With r2SCAN+SOC, we obtain for a neutral magnesium-on-yttrium antisite defect (Mg<sub>Y</sub>) in trigonal Mg<sub>3</sub>Y<sub>3</sub>IrCuZn in P3, trigonal (27-atom supercell, referenced to the pure elements) (remark: doubtful: it includes the strain energy of another functional's geometry) a defect formation energy of 1.0 eV.

Calculations on a neutral Si vacancy (next to 5 Ge, 1 Nb, 4 Si and 4 Ti) in Ti3NbGe5Si3 in P2 (36-atom cell, from the pure elements) with DFT-PBEsol yield a defect formation energy of 2.4 eV.